First-principles data

When the reaction H* + H* → H2(g) (recombinative desorption) at two neighbouring atoms of a step's edge (Si-H and Si-H) on H/Si(001)-(2×1) with unrebonded SB-type steps (4.73 nm² surface cell) is calculated with rev-vdW-DF2//r²SCAN+rVV10 (remark: r2SCAN+rVV10 missed its lab check on barriers; a spin crossing wasn't calculated; its electronic state is in doubt), the reverse barrier (from the adsorbed products) is 0.02 eV.